Computed values

With r2SCAN+rVV10, we obtain for CsTlAgI3 (P21/m, No. 11) an electrons per atom (filled shells, Cs 5p) of 6.0, a band centre from the valence band top (filled shells, Cs 5p) of -7.84 eV, an electrons per atom (filled shells, Tl 6s) of 2.0, a band centre from the valence band top (filled shells, Tl 6s) of -3.92 eV, an electrons per atom (filled shells, Tl 6p) of 1.0 and an electrons per atom (filled shells, Ag 4d) of 9.9.
With r2SCAN+rVV10, we obtain for KCaRuCl6 (P-31c, No. 163) a hole mass (in the ab plane) of 13 m_e and a hole mass (along c) of 35 m_e.
Calculations on HfCo2B2 (I4/mmm, No. 139) with r²SCAN yield a field gradient Vzz (Hf) of -18.8 ×10²¹ V/m², a field gradient's asymmetry (Hf) of 0.00, a quadrupole coupling size (Hf) of 1529 MHz, a highest NQR line (Hf) of 328 MHz, a field gradient Vzz (Co) of 1.06 ×10²¹ V/m² and a field gradient's asymmetry (Co) of 0.00.
With r²SCAN, we obtain for Mg4IrGa (I4/mcm, No. 140) a plasma frequency of 5.05 eV, a rms Fermi velocity of 7.24 ×10⁵ m/s, a resistivity times mean free path of 14.9 ×10⁻¹⁶ Ω m², a lowest plasma frequency of 4.96 eV, a highest plasma frequency of 5.23 eV and a resistivity times mean free path along best axis of 13.9 ×10⁻¹⁶ Ω m².
With r²SCAN, we obtain for Ba3Mg7Au4 (C2/m, No. 12) a states at the Fermi level per eV per atom of its element (Ba 5d) of 1.10 and a states at the Fermi level per eV per atom of its element (Au 5d) of 0.048.
Calculations on PbFeIn2O6 (R3, No. 146) with r2SCAN+U yield a formation energy of -1.59 eV per atom.
With HSE, we obtain for NiGeF4 (Pmn21, No. 31) a calculated least direct gap of 5.13 eV.
With r²SCAN, we obtain for Zr2AgC (Cmcm, No. 63) a colour CIELAB (L*) of 75, a colour CIELAB (a*) of 6, a colour CIELAB (b*) of 7 and a colour CIELAB (C*) of 9.